r²SCAN predicts that alpha-VAgO3 has an energy above hull of 5 meV/atom, a cohesive energy of 5.06 eV/atom and a density of 4.76 g/cm³. In experiments on VAgO3 (orthorhombic), the density is 5200 kg/m³. r2SCAN+U gives La2NiOsO6 (R-3) a volume of 12 Å³/atom. r²SCAN gives MgCo4Ge6 (I-42m) a states at the Fermi level of 0.26 per eV per atom. HSE06 predicts that triclinic GaSeS (P1, #1) has a computed least direct gap of 1.85 eV and a computed band gap with spin-orbit coupling of 1.82 eV.